Crystal; System; Method; Remark; log10 of the rate constant in s⁻¹ for reaction from the adsorbed state at 25 °C; log10 of the rate constant in s⁻¹ for reaction from the adsorbed state at 250 °C; log10 of the rate constant in s⁻¹ for reaction from the adsorbed state at 600 °C
(101)-oriented α-cristobalite SiO2 with 4.9 single surface silanol groups per square nanometer; etch step (*NH)SiF2(CH3) + HF(g) + NH3(g) → *NH2 + NH3(g) + SiF3(CH3)(g) (HF breaking the last Si-N back bond, with NH3 as the proton's relay), in-plane cell area of 1.63 nm²; transition-state theory on r2SCAN+rVV10; "this method missed its lab check on barriers; a lower path may exist; a proton is already shared or passed in the adsorbed state; the products lie above the transition state"; 4.5; 8.4; 10.5